Simulation summary

[Tersoff (force field)] ordered Si0.5Ge0.5 (space group I-4m2, #119): bulk modulus = 86 GPa
[SevenNet-0 (machine-learned potential)] Sc2Se2Te (space group I-4m2, #119) (remark: doubtful: the cell is unstable against strain in DFT): bulk modulus = 52 GPa
[MACE-MPA-0 (machine-learned potential)] LaSi2TaO8 (space group I-4, #82): bulk modulus = 179 GPa
[SevenNet-l3i5 (machine-learned potential)] Zn4TeO7 (space group F-43m): bulk modulus = 126 GPa
[GFN1-xTB (tight binding)] Al3PAs2 (space group P3m1, #156), lattice parameters set to Ga3PAs2 values: bulk modulus = 42 GPa
[EAM (force field)] FeCo2Pd intermetallic (space group P2/m, #10): bulk modulus = 166 GPa
[GFN1-xTB (tight binding)] Ga3Al3PAs5 (space group P3m1, #156): bulk modulus = 59 GPa
[PET-OMat-S (machine-learned potential)] metacinnabar (mercuric sulfide), lattice parameters set to CdS values: bulk modulus = 58 GPa; vs experimental value: unstrained HgS (cinnabar): bulk modulus = 19.4 GPa (isothermal, powder XRD)